Calculated properties

Task: estimate the r²SCAN result for orthorhombic K4AgAu3C8 [Fmmm].
Answer: energy of mixing from KAgC2 and KAuC2 in the P42/mmc structure -0.474 meV/atom